DFT results

According to DFT-r2SCAN, an In dangling bond (backed by two As and one O) with added F near the interface of HfO2 on In-terminated InAs(001) (0.2 Å inside InAs from interface 1, the cation-terminated top InAs (001) surface capped by HfO2) (remark: one site in one model; the site was built around H, so may be tight; a lower structure may be missing; the passivant also bonds to other atoms; not checked against measurements) has a binding energy (positive if bound) relative to interstitial F 7.8 Å into the InAs (Fermi level at the VBM of InAs) of 1.13 eV, a binding energy (positive if bound) relative to interstitial F 7.8 Å into the InAs (Fermi level at mid-gap of InAs) of 1.13 eV and a binding energy (positive if bound) relative to interstitial F 7.8 Å into the InAs (Fermi level at the CBM of InAs) of 1.13 eV.